Simulation summary

We ran r²SCAN+D3(BJ)-ATM on CsZnI3 (No. 36) (remark: doubtful: it includes the strain energy of another functional's geometry) and found that its formation energy is -1.38 eV per atom.
We ran PBEsol on NbMoPtAl5 (No. 25) and found that its formation energy is -0.47 eV per atom.
We ran PET-MAD-S 1.6 (machine-learned potential) on AgGa2SbSe2 (No. 119) and found that its formation energy is -0.38 eV per atom.
We ran HSE06 on HgZn7S6Se2 (No. 156) (remark: doubtful: it includes the strain energy of another functional's geometry) and found that its formation energy is -0.84 eV per atom.